DFT results

compound & system & theory & remark & result \\
\hline
a shorted capacitor of polar (Pca21) Hf0.5Zr0.5O2 (111) between Ru(0001) electrodes & 6 cation planes thick, ordered alloy, hcp Ru strained to fit the film, abrupt single-domain model, polarization counted from cubic fluorite, with 1/4 O removed for each outermost cation at its top interface & PBEsol on r²SCAN+rVV10 geometries & not checked against measurements & difference between the polarities in the two interfaces' mean electron barrier (polarized up minus down) -0.02 eV; energy difference between the polarities (polarized up minus down) 0.10 J/m² \\
a shorted capacitor of tetragonal (P4mm) BaTiO3 (001) between TiC(001) electrodes & 16 cation planes thick, ending in TiO2 below and BaO above, rock-salt TiC strained to fit the film, abrupt single-domain model & RPBE on r²SCAN+rVV10 geometries & not checked against measurements; the electrode is strained by up to 8.2%; a band edge may be pinned at the Fermi level; sensitive to the k-mesh; carriers spilled into the film in r2SCAN+rVV10, so barriers and fields reflect a pinned band edge, not the interface & difference between the polarities in the two interfaces' mean electron barrier (polarized up minus down) 0.61 eV \\
RuAl(001)/BaTiO$_{3}$(001)/RuAl(001) capacitor (P4mm film, Ru-terminated electrodes) under short-circuit boundary conditions & 16 cation planes thick, ending in TiO2 below and BaO above, CsCl-type RuAl strained to fit the film, abrupt single-domain model & TASK on r²SCAN+rVV10 geometries & not checked against measurements; the electrode is strained by up to 5.9%; carriers spilled into the film in r2SCAN+rVV10, so barriers and fields reflect a pinned band edge, not the interface & difference between the polarities in the two interfaces' mean electron barrier (polarized up minus down) 0.35 eV \\
W/o-Hf$_{0.5}$Zr$_{0.5}$O$_{2}$/W stack in short circuit ((001)-oriented Pca2_1 film, (110)-oriented metal) & 8 cation planes thick, ordered alloy, bcc W strained to fit the film, abrupt single-domain model, polarization counted from cubic fluorite, with Y in place of all the outermost cations and 1/2 O removed for each outermost cation at its top interface & LDA on r²SCAN+rVV10 geometries & not checked against measurements & difference between the polarities in the two interfaces' mean electron barrier (polarized up minus down) -0.95 eV; energy difference between the polarities (polarized up minus down) -0.37 J/m² \\